{"formula": "Ir2SiSb2Te", "sg": "P21, No. 4", "xc": "HSEsol", "calculated band-gap energy [eV]": 1.18}
{"formula": "BiNa3Sb2Se6", "sg": "P-1, No. 2", "xc": "r²SCAN", "volume [A^3/atom]": 27.0}
{"formula": "WMg3O6", "sg": "P21/c, No. 14", "xc": "r²SCAN+U", "shear modulus [GPa]": 67, "elastic modulus (E) [GPa]": 176}
{"formula": "Cu2TlSbS4", "sg": "P3121, No. 152", "case": "temperature: 300", "xc": "r²SCAN", "largest principal value of the r2SCAN BTE lattice thermal conductivity tensor at room temperature [W/(m·K)]": 0.76, "isotope-pure κph at room temperature, averaged over directions (BTE, r2SCAN) [W/(m·K)]": 0.74, "Γ_4ph/Γ_total of heat-carrying phonons at room temperature (r2SCAN, BTE) [%]": 9.8, "MFP below which phonons contribute 50% of κ_lat at room temperature (r²SCAN, BTE) [nm]": 39.0, "BTE-calculated LTC along the a axis at room temperature using r2SCAN [W/(m·K)]": 0.76, "κ_lat,b (300 K, BTE, r2SCAN) [W/(m·K)]": 0.76}
{"formula": "Be2Hf", "sg": "P6/mmm, No. 191", "xc": "r²SCAN", "shear modulus [GPa]": 111, "elastic modulus (E) [GPa]": 259}
{"formula": "AgZn2InSe4", "sg": "I-4", "xc": "HSE", "calculated band-gap energy [eV]": 1.44}
{"formula": "Al2BeC2", "sg": "I-42d, No. 122", "case": "carriers: electrons", "xc": "PBEsol, with the gap widened to HSE06's", "ε∞ (scissor-corrected to the HSE06 gap)": 6.7, "ε_static (Eg widened to the HSE06 value)": 12.8}
{"formula": "Pr2O2S", "sg": "P63/mmc", "xc": "r²SCAN+rVV10", "BTE-calculated LTC along the a axis at room temperature using r2SCAN [W/(m·K)]": 16.66, "κ_lat,b (300 K, BTE, r2SCAN) [W/(m·K)]": 16.66, "lattice thermal conductivity along the c axis at room temperature (BTE, r2SCAN) [W/(m·K)]": 10.99, "MFP below which phonons contribute 50% of κ_lat at room temperature (r²SCAN, BTE) [nm]": 66.5, "isotope-pure κph at room temperature, averaged over directions (BTE, r2SCAN) [W/(m·K)]": 14.80, "Γ_4ph/Γ_total of heat-carrying phonons at room temperature (r2SCAN, BTE) [%]": 4.0}